DFT results

With HSE06, we obtain for ZnSiN2 in P3m1 a calculated min. direct gap of 2.09 eV, a ρ_calc of 4.64 g/cc and a formation energy ΔE_cp relative to the most competing phases of 471 meV atom⁻¹. Calculations on Ba2Ta2O7 in Cmcm with HSE06 (on a learned potential's structures, which DFT didn't relax again where its forces were small, with any size correction from that potential's own relaxations, and in HSE06's lattice) yield a HSE06-calculated migration energy E_m of Cu_i along the easiest route of 0.27 eV. With r2SCAN+rVV10, we obtain for PdSnIrSbS2 in Pca2_1, #29 an elastic shear modulus of 74 GPa and a modulus of elasticity of 186 GPa. With r²SCAN, we obtain for Mg3WN4 in Pm, #6 a ρ_calc of 5.03 g/cc, a formation energy ΔE_cp relative to the most competing phases of 25 meV atom⁻¹ and an E_coh of 5.08 eV atom⁻¹. With r²SCAN, we obtain for Sc2CSe in P63/mmc a ρ_calc of 4.59 g/cc, a formation energy ΔE_cp relative to the most competing phases of -68 meV atom⁻¹, an E_coh of 5.94 eV atom⁻¹ and a Fermi-level density of states of 0.05 per eV per atom. With r²SCAN, we obtain for TaMoO4 in Cmmm, #65 a volume of 11.8 Å³ per atom. Calculations on GdLuGaAlO6 in P-1, #2 with HSE06 yield a static relative permittivity of 18.1. Calculations on NaLiO in P63/mmc with r²SCAN yield an E_form of -1.61 eV atom⁻¹. Calculations on Sn5O8 in P2_1/c, #14 with r2SCAN+rVV10 yield a ρ_calc of 6.52 g/cc, a formation energy ΔE_cp relative to the most competing phases of 16 meV atom⁻¹ and an E_coh of 4.87 eV atom⁻¹. Calculations on ordered Mg0.5Cd0.5As2 in F222, #22 with G0W0@r2SCAN (with r2SCAN's spin-orbit coupling added) yield a calculated G0W0+SOC direct band gap of 1.58 eV and a calculated E_g,dir − E_g (G0W0+SOC) of 0.00 eV. Calculations on Fe6AlSi in Fm-3m, #225 with r²SCAN yield a bulk modulus of 166 GPa. With r2SCAN+rVV10, we obtain for Y2C2Te in Cmcm, #63 a ρ_calc of 5.57 g/cc, a formation energy ΔE_cp relative to the most competing phases of -64 meV atom⁻¹, an E_coh of 6.30 eV atom⁻¹ and a Fermi-level density of states of 0.36 per eV per atom. With r²SCAN, we obtain for Ta3V2BeSi3 in Pnma, #62 an elastic shear modulus of 93 GPa and a modulus of elasticity of 242 GPa. With HSE06, we obtain for CsGaAs4 in Pnma, #62 a calculated min. direct gap of 0.84 eV. With r²SCAN, we obtain for Pd4Be3Si in Im-3m a bulk modulus of 191 GPa. Calculations on Lu15Co16Ni17 in R-3m, #166 with r²SCAN yield an E_form of -0.33 eV atom⁻¹. Calculations on Mg9Ni7Sn8 in F-43m, #216 with r²SCAN yield a bulk modulus of 76 GPa. With r2SCAN+D4, we obtain for Cu8AlTa21Se43 in P3, #143 a volume of 23.5 Å³ per atom. Calculations on the CrB-type nickel monoboride (1 1 0) surface (no spin) with RPBE yield a vacuum work function of 4.62 eV. With r2SCAN+rVV10, we obtain for B14As3P11 in P3m1, #156 a bulk modulus of 165 GPa. Calculations on the (0001) surface of CuScHf2N4 in P-3m1 with r²SCAN yield a surface energy σ of 1.41 J/m^2. Calculations on Mg3Rh2Pd2Bi in P4/nmm, #129 with r²SCAN yield a net spin moment of 0.00 μB per atom. With r²SCAN, we obtain for TaNb3Fe4Ru4Al4 in P-43m, #215 a bulk modulus of 238 GPa. With r²SCAN, we obtain for Ba6Mg11F34 in P-1, #2 a net spin moment of 0.00 μB per atom.